Crystal  Space group  Theory  Remark  E_form [eV/atom]
GaAlBaSe4  No. 40  DFT-HSE06  doubtful: it includes the strain energy of another functional's geometry  -1.38
BaRhZn2  R-3m  DFT-HSE06  -  -0.39
Ti6AlIn2N3  C2/m  SevenNet-0 (machine-learned potential)  -  -1.18
Rh3Ti2Mg  No. 123  DFT-HSE06  doubtful: it includes the strain energy of another functional's geometry  -0.97